r2SCAN run on Ca2HPd10 (space group Cmm2, no. 35) finished: magnetic moment per atom = 0.0 μB per atom
HSE06 run on AsLaO3 (space group P21/m, no. 11) finished: computed Eg = 4.0 eV
r2SCAN+rVV10 run on BiBrSe (space group Pnma, no. 62) finished: density ρ = 6.81 g/cm^3, formation energy with respect to competing phases = -23 meV atom⁻¹, cohesive energy Ec = 2.85 eV per atom [expt.: density 6.94 g/cm³ (298 K, X-ray)]
r2SCAN run on Bi2Si2O7 (space group C2/m) finished: static k value = 18
r2SCAN run on TbPdGe (space group Imm2) finished: formation energy from the elements = -1.1 eV per atom
r2SCAN run on vysotskite (PdS) (space group P42/m, no. 84) finished: formation energy from the elements = -0.5 eV per atom [expt.: formation enthalpy -75 kJ/mol]
r2SCAN run on Al2GeMn3 (space group P4/mmm, no. 123) finished: Wulff-averaged surface energy = 1.227 J m-2, ECS flatness = 1.06, elongation of the crystal's equilibrium form = 1, equilibrium morphology sphericity = 0.92, formation energy at a particle size of 5 nm = -0.065 eV per atom
r2SCAN run on AlAuS4Zn2 (space group I-42m, no. 121) finished: static k value = 10
r2SCAN run on CaCoGe2O6 (space group C2/c, no. 15) finished: density ρ = 4.75 g/cm^3, formation energy with respect to competing phases = 17 meV atom⁻¹, cohesive energy Ec = 5.21 eV per atom
r2SCAN run on F3Mg3N (space group Pm-3m, no. 221), (310) slab finished: surface energy = 1.2 J m-2
HSE06 run on PbS4Sc2 (space group Pnma, no. 62) finished: computed smallest direct band-gap energy Eg,dir = 2.59 eV, computed band gap with SOC = 2.19 eV
r2SCAN run on N4Nd4Sm (space group C2/m, no. 12), (101) slab finished: vacuum work function = 2.2 eV